Simulation summary

At the rev-vdW-DF2 level, an adlayer of CH3O on Al-terminated D023-ZrAl3(110) (cell cross-section 1.47 nm^2) (remark: not checked against measurements; the surface itself rearranges) shows a Ē_f per adsorbate (θ = 8.2 nm⁻², zero of energy: CH4(g), H2O(g), H2(g)) of -0.30 eV and a Ē_f per adsorbate (θ = 10.9 nm⁻², zero of energy: CH4(g), H2O(g), H2(g)) of -0.17 eV.
According to r²SCAN+rVV10//rev-vdW-DF2, an overlayer of N adatoms on the Al/Cu-terminated θ-phase CuAl2(101) surface (cell cross-section 1.41 nm^2) (remark: not checked against measurements; the surface itself rearranges; at best metastable in rev-vdW-DF2; lies above a mixture of thinner and denser layers in rev-vdW-DF2) has an average formation energy per adsorbate at a coverage of 2.1 nm⁻², relative to gas-phase N2 of -1.15 eV.